First-principles data

## monoclinic scandium oxyfluoride (P21/c), temperature: 300, grain: 20, mass of: Sc, mass: 91.2
Boltzmann equation in the hybrid HSE06, with Sc's mass set to 91.2 results
average lattice thermal conductivity at 300 K for a grain size of 20 nm (BTE, HSE06, atomic mass of one element changed): 3.82 W/(m K)

## TiTaMo (C2/m)
r2SCAN meta-GGA results
shear modulus: 73 GPa
modulus of elasticity in tension: 195 GPa

## Ti6ON5 (C2/m), wavelength: 633, thickness: 10
r2SCAN meta-GGA results
smallest principal value of ħω_p: 4.03 eV
principal plasma energy ratio ħω_p,mid/ħω_p,max: 0.97
reflectance at 633 nm: 80 %
plasmonic figure of merit −ε′/ε″ at 633 nm: 2.00
CIELAB L*: 89
color coordinate a*: -1

## Tc2N (P63/mmc)
rev-vdW-DF2 results
ρ: 10.40 g/cc
energy relative to competing phases: -39 meV atom⁻¹
density of states at the Fermi level: 0.49 per eV per atom

## Ti4WIr3 (I4/mmm), (100) surface
r2SCAN meta-GGA results
work function: 4.64 eV

## Zr3SiO8 (I-42m)
a calculation of effective masses (r²SCAN on HSE06's structure, without spin-orbit coupling) results
splitting between the top two valence bands at the VBM: 0.00 eV

## Ti3W13 (Amm2)
r2SCAN meta-GGA results
ρ: 16.61 g/cc
energy relative to competing phases: 29 meV atom⁻¹
cohesive energy: 7.41 eV atom⁻¹
density of states at the Fermi level: 0.56 per eV per atom

## CuPO3F (copper monofluorophosphate) (P-1)
r2SCAN meta-GGA results
energy separation from the first inflection point to the first maximum: 0.6 eV

## ZrNb5C4 (C2/m)
anisotropic Eliashberg theory in r²SCAN results
r2SCAN superconducting critical temperature from the anisotropic Eliashberg equations with any spin–orbit coupling (SOC) correction applied: 1.0 K

## 4H-SiC (P63mc), gap: own, wavelength: 248, period: 100, width: 30, height: 150
r²SCAN with the gap of ABINIT's r²SCAN, with independent particles results
248 nm refractive index (RI) of the film: 3.44
film k at 248 nm: 0.25

## BiTiNbO6 (Pna21)
HSE06, of the electrons alone, at long wavelengths results
refractive index n: 2.408
linear birefringence: 0.040

## OsSbTe (P21/c)
r²SCAN+rVV10 results
formation energy: -0.14 eV atom⁻¹